[RPBE//r²SCAN+rVV10] α-cristobalite SiO2(101) surface with 2.4 trimethylsiloxy groups/nm² and 2.4 OH/nm², etch step (*O)Si(CH3)3 + H2O(g) → *OH + Si(CH3)3(OH)(g) (H2O breaking the last Si-O back bond), 1.63 nm² cell (remark: not checked against measurements): adsorption energy before reaction (negative if bound) = -0.36 eV, reaction energy (from the separated reactants to the separated products) = -1.03 eV, reaction energy (from the separated reactants to the adsorbed products, before desorption) = -1.01 eV, desorption energy of the gaseous product = -0.01 eV
[ωB97M-V//r²SCAN+rVV10 with a CCSD(T) cluster correction] H-terminated Si(111), reaction SiH4(g) + H* → SiH3* + H2(g) (exchange with a surface group; the molecule's Si atom gives one of its own H atoms to the leaving group, and takes the surface's) at a surface Si atom, 1.15 nm² cell (remark: not checked against measurements): adsorption energy before reaction (negative if bound) = -0.17 eV, reaction energy (from the separated reactants to the separated products) = -0.17 eV, reaction energy (from the separated reactants to the adsorbed products, before desorption) = -0.21 eV, desorption energy of the gaseous product = 0.04 eV
[rev-vdW-DF2//r²SCAN+rVV10] otherwise H-terminated Si(001)-(2×1), reaction Ga(CH3)3(g) → Ga(CH3)2* + CH3* (dissociative adsorption; Ga(CH3)2 goes to the Ge atom and CH3 to the Si atom) at neighbouring atoms of two dimers in one row (bare Si and bare Ge), 2.36 nm² cell (remark: not checked against measurements): adsorption energy before reaction (negative if bound) = -0.88 eV, reaction energy (from the separated reactants to the product) = -2.78 eV